Computed values

1. surface reaction Ta((CH3)3CN)(NH3)(ads) → Ta(NH3)(ads) + (CH3)3CN(ads) on N-terminated ε-TaN(10-11): rev-vdW-DF2 (remark: the saddle has no imaginary mode on a rigid slab) Ta-N bond length in the transition state (breaking bond) 3.07 Å, net charge on the adsorbate at the saddle point (Bader partitioning) 0.05 e, zero-point energy contribution to the forward activation barrier -0.02 eV
2. gaseous Ga(OAc)2⁺, singlet, cation of: bis(acetato)gallium: ωB97X-D3(BJ) zero-point energy 2.841 eV
3. gaseous B(OMe)3⁺, doublet, cation of: trimethoxyborane: ωB97X-D3(BJ) zero-point energy 3.531 eV
4. amorphous In-Ga-Zn oxide (In:Ga:Zn = 1:1:4), O atom (neighbours Zn at 1.91 Å (which has 4 O), Zn at 1.96 Å (4 O), In at 2.05 Å (3 O); 3.22 Å from the defect) at an O vacancy (charge +1; the missing O was bonded to 1 In and 2 Zn; nearest metals Zn at 1.8 Å, In at 1.9 Å, Zn at 1.9 Å, Zn at 2.9 Å and In at 3.0 Å): DFT-r2SCAN (remark: a learned potential made the glass; this form is never the stable one in HSE06) integrated s spin density within the atom's PAW sphere 0.003 electrons, np↑ − np↓ within the atomic PAW sphere 0.088 electrons
5. layered hexagonal ZnO with buckling suppressed by constraint, epitaxially strained to the (0001) plane of the wurtzite phase at -1% biaxial strain: HSE06 on r²SCAN+rVV10 geometries (remark: not checked against measurements) energy of the highest occupied state measured from the wurtzite film's, with the anions as the common reference 0.26 eV, lowest unoccupied level with respect to that of the wurtzite film, using the anions for alignment 0.56 eV
6. beta-Si3N4 in P6_3/m, substitutional As impurity at the Si site (AsSi), charge -2, spin 1/2, about C1 symmetry, nucleus: Si with 4 N at 1.70 to 1.76 Å, 2.91 Å from the atom with the most spin: DFT-HSE06 (remark: this charge is never the stable one; the isotropic part lacks core polarization) Fermi-contact hyperfine coupling a for silicon-29 -18.0 MHz, anisotropic HF interaction constant b for ²⁹Si (defined by A∥ = a + 2b) -1.19 MHz
7. Cu monomer at a close-packed step on Ta(110): transition-state theory on r²SCAN+rVV10 with PBEsol's prefactor (remark: this method missed its lab check on barriers; the slab's magnetism may be an artefact) per-path rate constant for hopping along the foot of the step at 25 °C 720000 s⁻¹, per-path rate constant for hopping along the foot of the step at 100 °C 1.5e+07 s⁻¹, per-path rate constant for hopping along the foot of the step at 250 °C 4.7e+08 s⁻¹, per-path rate constant for hopping along the foot of the step at 400 °C 3.2e+09 s⁻¹
8. amorphous In-Ga-Zn oxide (In:Ga:Zn = 1:3:6), O atom (bonded to 1 In, 1 Ga and 1 Zn; to 2 In, 1 Ga and 1 Zn without the defect; 3.18 Å from the defect) at an O vacancy holding one H (charge -1; as H on metal; the missing O was bonded to 2 In, 1 Ga and 1 Zn; nearest metals In at 2.0 Å, Zn at 2.0 Å, Ga at 2.5 Å, In at 2.6 Å and Zn at 3.1 Å): LAK on r²SCAN geometries (remark: such values missed their lab check; a learned potential made the glass; the structure isn't a minimum in HSE06; metals trap two of the electrons, and in HSE06 such forms are almost never as stable as charge +1; includes a lasting rearrangement of the glass; the sign means little, as η is near 1) ¹⁷O C_Q -3.55 MHz
9. amorphous InGaZnO4 with a low mass density of 4.75 g cm⁻³, 24 Ga atoms, quenched sample no. 2, free of defects: LAK on r²SCAN geometries (remark: such values missed their lab check; a learned potential made the glass) overall mean magnitude of the ⁷¹Ga NMR quadrupolar coupling C_Q 18.7 MHz
10. the transition state in the aqueous cleavage of the Ge-H bond of GeH(GeH3)2-H (a cluster model of germanium) by HF2⁻, 1 further explicit water, etchant at 1 mol/L, direct path with no adduct; at this point: Ge-F forms, Ge-H breaks and H transfer: ωB97M-V/SMD//B3LYP-D4 Ge-H WBO (bond to leaving group) 0.41, IAO charge on the central Ge atom 0.45 e, intrinsic atomic orbital (IAO) charge of the departing hydrogen -0.27 e, Wiberg bond index of the forming Ge–F bond 0.34
11. the aqueous cleavage of the Si-Sb bond of SiH2(OH)-SbH2 (a cluster model of antimony-doped silicon) by HF, 3 further explicit waters, etchant at 1 mol/L, associative path: r²SCAN-D4/SMD//B3LYP-D4 (remark: this method missed its lab check; in ωB97M-V/SMD it lies below a neighboring minimum, so is no barrier from that side) Gibbs free energy change ΔG on going from the separated reactants to the second TS (Si–Sb scission) at 25 °C 46.2 kJ mol⁻¹, ΔG(separated reactants → H-transfer TS3) at 25 °C 23.0 kJ mol⁻¹
12. amorphous 3:1:2 indium-gallium-zinc oxide, Zn atom (neighbours O at 1.94, 1.97 and 2.00 Å; H at 1.63 Å; nearest metal Zn at 2.83 Å; 1.63 Å from the defect) at interstitial H (charge -1; as H on metal; nearest metals Zn at 1.6 Å, In at 2.1 Å, Zn at 2.6 Å, Zn at 2.7 Å and Zn at 3.1 Å): HSE06 on r²SCAN geometries (remark: such values missed their lab check; a learned potential made the glass; usually not the lowest form at this charge) QCC C_Q for Zn-67 -13.4 MHz, EFG tensor asymmetry 0.48
13. gaseous MoOCl(OH)⁺, cation of: chloro(hydroxo)oxomolybdenum: ωB97M-V//ωB97X-D3(BJ) spin multiplicity of the ground state 2
14. Si-terminated NbSi2(10-12) surface with one Si atom at 4.1 Å depth replaced by Ta: rev-vdW-DF2 (remark: this method missed its lab check on pure metals) substitution energy of Ta for Si relative to bulk Ta and bulk Si 1.81 eV
15. cubic Ag in Fm-3m, N in an interstitial position (N_i): r²SCAN + defect scattering theory specific residual resistivity (dilute limit) 9.58 μΩ cm per at.%
16. amorphous 4:1:1 indium-gallium-zinc oxide, O vacancy (charge +1; the missing O was bonded to 3 In and 1 Zn; nearest metals In at 2.0 Å, In at 2.3 Å, Zn at 2.4 Å, In at 2.4 Å and Zn at 3.2 Å): LAK on r²SCAN geometries (remark: not checked against measurements; a learned potential made the glass; it may ionize in a larger cell; this form is never the stable one in HSE06) standard deviation of the full EPR spectrum due to In, Ga and H hyperfine splittings 288.4 mT, root-mean-square width of the entire electron spin resonance spectrum arising from indium, gallium and hydrogen hyperfine interactions (neglecting the nucleus that broadens it most) 41.0 mT, spin delocalization (participation ratio, fraction of the ~170-atom cell) 0.056
17. a-HfO2 (6.7 OH/nm²), reaction O-H* + HfCp2Cl2 → O-Hf(C5H5)2Cl* + HCl (HfCp2Cl2 = dichlorobis(cyclopentadienyl)hafnium) at a full inhibitor layer of bis(dimethylamino)dimethylsilane (bound by SiMe2(NMe2)2 + H* → SiC4H12N* + C2H7N; 1.7 per nm²), less one molecule per cell,, 1.19 nm² surface unit cell: HSE06-D3(BJ)//r²SCAN+rVV10 (remark: not checked against measurements; one patch of a glass that a learned potential made) ΔEr for non-interacting reactants going to non-interacting products -0.25 eV
18. (CH3)3CNH2(a) → (CH3)3CNH(a) + H(a) on the Al-terminated (110) face of Al3Ta: harmonic transition-state theory on r²SCAN+rVV10//rev-vdW-DF2 (remark: the same calculation in rev-vdW-DF2 missed its lab check on barriers) log10(kf/s⁻¹) at 200 °C 1.7, log10(kf/s⁻¹) at 300 °C 3.8, log10(kf/s⁻¹) at 400 °C 5.2, log10 of the reverse rate constant in s⁻¹ at 300 °C, per site at unit coverages 2.1, log10 of the reactive sticking coefficient at 300 °C -3.1
19. AlH(CH3CH(CH3)O)* → AlH* + CH3CH(CH3)O* on the Al-terminated Al3Ti(110) surface: harmonic transition-state theory on optB88-vdW//rev-vdW-DF2 (remark: the same calculation in rev-vdW-DF2 missed its lab check on barriers; the saddle has no imaginary mode on a rigid slab) log10(kf/s⁻¹) at 200 °C 6.9, log10(kf/s⁻¹) at 300 °C 7.9, log10(kf/s⁻¹) at 400 °C 8.6, log10 of the reverse rate constant in s⁻¹ at 300 °C, per site at unit coverages 11.3
20. cyclo[CH(SiH3)CHCHCHCH] adsorbed on silicon-terminated C54-TiSi2(111): rev-vdW-DF2 (remark: this method missed its lab check; some starts fell apart, so it may be short-lived) binding energy to the surface (negative if bound) -0.65 eV, energy of formation from SiH4(g), CH4(g) and H2(g) 5.35 eV
21. bare Mo(110) versus amorphous Ta2O5 with 4.7 OH per nm², initial uptake of MoCl5 after the inhibitor pyridine (100 Pa; a layer with a one-molecule gap in each cell wherever it stays), precursor at 10 Pa: transition-state theory on rev-vdW-DF2//r²SCAN+rVV10 (no better than guessing on published processes) (remark: this method missed its lab check on sticking probabilities; first steps on ideal surfaces, not a film's selectivity; one patch of a glass that a learned potential made; the limits are for a further step that takes 1 s or no time; the slab has a lower form; this approach missed its lab check on selectivity; uptake on Mo(110) may be too high; uptake on Ta2O5 may be too high) lower limit of log10 of the uptake-rate ratio Mo(110)/Ta2O5 at 550 °C -3.0, upper estimate of log10 of the uptake rate on Mo(110) relative to Ta2O5 at 550 °C 0.0
22. an O vacancy with added 2 H near the interface of amorphous Al2O3 on bixbyite In2O3(001), 1.2 Å into the amorphous Al2O3 from interface 1: DFT-HSE06 (remark: one site in one model; a lower structure may be missing; not checked against measurements) energy released on binding 2 free H atoms at constant charge +2 4.47 eV
23. gas-phase dissociative ionization e⁻ + TiF(NMe2) → Ti(NMe2) + F⁺ + 2 e⁻: r²SCAN-D4//ωB97X-D3(BJ) (remark: not checked against measurements; a ground state's spin is unsure) thermochemical onset at 0 K 24.10 eV
24. C impurity at the (11-24) symmetric tilt boundary with [1-100] tilt axis in hexagonal close-packed Ru, on a Ru site at a distance of 1.7 Å from the grain boundary plane, 1 solute atom per 0.65 nm² of boundary: DFT-r2SCAN (remark: this method missed its lab check) solute segregation energy, referenced to an interstitial site in bulk Ru (negative values favour segregation) -0.10 eV